PBE+D3(BJ) predicts that Al2B2P3N [#44] (remark: doubtful: the cell and its end members may not have kept one structure) has an energy of mixing from AlBN2 and AlBP2 in the Imm2 structure of 14.54 meV/atom.
DFT (LDA) predicts that Al4B4P5N3 [#44] (remark: doubtful: it includes the strain energy of another functional's geometry) has an energy of mixing from AlBN2 and AlBP2 in the Imm2 structure of 110.1 meV/atom.